Computed values

[r2SCAN] Th2ScAl3 (P63/mmc, #194): g(E_F) = 0.44 per eV per atom
[r2SCAN] VWRhIr (I-4m2, #119): g(E_F) = 0.73 per eV per atom
[r2SCAN] NdNi2B2C (I4/mmm, #139): g(E_F) = 0.36 per eV per atom
[r2SCAN] Zr4RhGa (I422): g(E_F) = 0.69 per eV per atom